rVV10 gives triclinic C8H6N2O2Te4 (P-1) an energy of formation of -0.01 eV per atom.
HSE predicts that RbLiCoSe2 (I-4m2) (remark: not the ground state; doubtful: it includes the strain energy of another functional's geometry) has an energy of formation of -1.15 eV per atom.